DFT results

At the r²SCAN+rVV10 with HSE06 band edges level, P4/mmm TiAlN2(110) [rock salt (100)] on P21/c As2Se3(010) (remark: this method failed a lab check: a barrier's change between two metals on one substrate) shows a Φ<sub>Bn</sub> of 1.05 eV and a Φ<sub>Bp</sub> of 0.918 eV.
According to r²SCAN+rVV10, the interface between Ag (111) and BaO-terminated BaZrO<sub>3</sub> (001) has a separation between the metal and substrate slabs of 2.86 Å.
According to r²SCAN+rVV10, I41md NbAs(101) on Fm-3m BaS(100), fit 2 has a minimum interfacial distance of 2.52 Å and an interfacial dipole energy of 2.47 eV.
According to r2SCAN, TaCo<sub>4</sub>Ga<sub>3</sub> [No. 139] has a magnetic moment of 0.34 Bohr magnetons per atom.
According to r²SCAN+rVV10, orthorhombic Cu<sub>2</sub>SnTe<sub>3</sub> (010) grown on tetragonal Ba<sub>2</sub>CaWO<sub>6</sub> (112) (remark: this method failed a lab check: work of separation) has an interface separation energy of 0.675 J/m^2.
According to r2SCAN, Au on amorphous SiO2 (remark: a learned potential made the glass) has a metal gate effective work function of 4.90 eV, a work function Φ of the detached electrode of 5.15 eV and a W<sub>sep</sub> (unrelaxed) of 0.06 J/m^2.
According to r²SCAN+rVV10, hexagonal GaN (11-20) grown on tetragonal AgGaTe<sub>2</sub> (101) has an interface separation energy of 0.672 J/m^2, a minimum interfacial distance of 2.20 Å and an interfacial dipole energy of 0.232 eV.
According to r²SCAN+rVV10 with HSE06 band edges, Pnma CaMnO3(100) on Fm-3m HfO2(110) has a valence-band offset (CaMnO<sub>3</sub> minus HfO<sub>2</sub>) of -0.294 eV and a conduction-band offset (CaMnO<sub>3</sub> minus HfO<sub>2</sub>) of -3.82 eV.
At the r²SCAN+rVV10 level, rhombohedral RbYS<sub>2</sub> (0001) grown on cubic Cs<sub>2</sub>ZrCl<sub>6</sub> (110), coincidence cell 2 shows an interface separation energy of 0.158 J/m^2, a minimum interfacial distance of 3.24 Å and an interfacial dipole energy of -1.44 eV.
According to r²SCAN0, ScAlO3 perovskite [Pnma] has a magnetic moment of 0.00 Bohr magnetons per atom.
At the r²SCAN+rVV10 level, Fm-3m NbN(100) on P63/mmc YCuO2(11-22) shows a minimum interfacial distance of 2.12 Å and an interfacial dipole energy of 1.02 eV.
According to r²SCAN+rVV10, hexagonal TaB<sub>2</sub> (0001) grown on orthorhombic CoGe<sub>2</sub> (201) has an interface separation energy of 4.28 J/m^2, a minimum interfacial distance of 2.50 Å and a work function difference (TaB<sub>2</sub> minus CoGe<sub>2</sub>) of 0.0611 eV.
According to r2SCAN, HfGe<sub>2</sub> on top of CdSe (10-10) has an interface energy per unit area of -0.169 J/m^2.
According to HSE06 with spin–orbit coupling, the junction between GaAs<sub>0.375</sub>P<sub>0.625</sub> and AlAs<sub>0.5</sub>P<sub>0.5</sub> on a (110) AlAs<sub>0.375</sub>P<sub>0.625</sub> substrate has a conduction-band offset (AlAs<sub>0.5</sub>P<sub>0.5</sub> minus GaAs<sub>0.375</sub>P<sub>0.625</sub>) of -0.540 eV, a valence-band offset (GaAs<sub>0.375</sub>P<sub>0.625</sub> minus AlAs<sub>0.5</sub>P<sub>0.5</sub>) of 0.515 eV, a calculated energy gap of GaAs<sub>0.375</sub>P<sub>0.625</sub> of 2.04 eV and a calculated energy gap of AlAs<sub>0.5</sub>P<sub>0.5</sub> of 2.02 eV.
According to r²SCAN+rVV10, cubic Mo<sub>3</sub>Ga (110) grown on trigonal GeO<sub>2</sub> (10-11) has a minimum interfacial distance of 2.01 Å and an interfacial dipole energy of -0.633 eV.
At the r²SCAN+rVV10 level, orthorhombic Al<sub>4</sub>CO<sub>4</sub> (010) grown on orthorhombic SiSe<sub>2</sub> (010) shows an interface separation energy of 0.238 J/m^2, a minimum interfacial distance of 2.64 Å and an interfacial dipole energy of 0.656 eV.